compound	functional	remark	defect formation energy [eV]
fourfold vacancy in polar HfO2 at Δμ(O) = −2 eV	VASP (PBEsol, Makov-Payne)	Fermi level 2 eV below the conduction edge	3.72
F (CN = 4) neighboring Ge and Sr (ZrO2 host, Δμ(O) = −1 eV)	VASP (HSE06 single points, Freysoldt)	Fermi level 2 eV below the conduction edge	0.938